formula, case, theory, remark, vacuum level at the polarization's positive face minus that at its negative face [eV]
a free-standing (001) film of 8 cation layers cut from polar orthorhombic (Pca21) ZrO2, "polar axis c, bare, faces named by its polarization as cut", r²SCAN+rVV10, "not checked against measurements; the film left that phase as it relaxed, and what it became depends on the search", 0.00